Task: estimate the harmonic transition-state theory on optB88-vdW//rev-vdW-DF2 result for the loss of one O atom from adsorbed MoOCl4 to the Mo(110) surface, leaving MoCl4* and O*, at a silicon precoverage of 10.7 atoms per nm² (surface cell area 1.12 nm²) (remark: the same calculation in rev-vdW-DF2 missed its lab check on clean surfaces' barriers; may be too fast, as any rise to the separated fragments isn't counted).
Answer: log10 of the reactive sticking probability at 300 °C 0.0

Q: What does harmonic transition-state theory on rev-vdW-DF2 give for the reaction Ru(acac)3* → Ru(acac)2* + acac* on Ru(0001) precovered with 0.6 acac per nm² (1.59 nm² cell, acac: acetylacetonate) (remark: this method missed its lab check on clean surfaces' barriers; the barrier may be too high, as the path starts above the reactants' lowest state; any barrier to entering the layer is left out; DFT didn't follow the whole path; may be too fast, as any rise to the separated fragments isn't counted)?
A: The log10 γ (reaction probability per gas-phase collision with the surface, no blocking by the layer, 300 °C) is 0.0.

Q: What does harmonic transition-state theory on RPBE//rev-vdW-DF2 give for the loss of one H atom from adsorbed HCOOH to the Rh(111) surface, leaving COOH* and H*, at a chlorine precoverage of 6.0 atoms per nm² (surface cell area 1.01 nm²) (remark: any barrier to entering the layer is left out)?
A: The log10 γ (reaction probability per gas-phase collision with the surface, no blocking by the layer, 300 °C) is -11.4.

Q: What does harmonic transition-state theory on r2SCAN+rVV10//rev-vdW-DF2 give for the reaction Ir(EtCp)(chd)* → Ir(cyclo[C(CHCH3)CHCHCHCH])(chd)* + H* on Ir(111) precovered with 1.2 (EtCp) per nm² (1.61 nm² cell, chd: 1,3-cyclohexadiene) (remark: the same calculation in rev-vdW-DF2 missed its lab check on clean surfaces' barriers; any barrier to entering the layer is left out; may be too fast, as any rise to the separated fragments isn't counted)?
A: The log10 γ (reaction probability per gas-phase collision with the surface, no blocking by the layer, 300 °C) is -0.1.